## theta-Al₂O₃, Hf_Al–V_O center, charge 0, spin 1/2, on the Al site with 6 O at a mean 1.93 Å and the O site with 3 Al at a mean 1.79 Å, about Cs symmetry, nucleus: O with 3 Al at 1.78 to 1.87 Å, 3.95 Å from the atom with the most spin, mean of 2 alike
PBEsol on HSE06 geometries results
¹⁷O isotropic hyperfine coupling constant: -0.99 MHz
A_dip(¹⁷O) (A∥ = A_iso + 2A_dip): -1.02 MHz
CQ(¹⁷O): 2.62 MHz
Voronoi spin population of the atom: 0.003 electrons

## monoclinic HfO2 (P21/c), N on O's site next to interstitial Li, charge +1, spin 1/2, on the O site with 3 Hf at a mean 2.08 Å, about C1 symmetry, nucleus: O with 3 Hf at 2.07 to 2.15 Å and 1 Li at 2.27 Å, 2.67 Å from the atom with the most spin
r2SCAN on HSE06 geometries results
remark: this charge is never the stable one; in a test radical the isotropic part was over 25% off the all-electron value
¹⁷O isotropic hyperfine coupling constant: -16.3 MHz
A_dip(¹⁷O) (A∥ = A_iso + 2A_dip): -7.27 MHz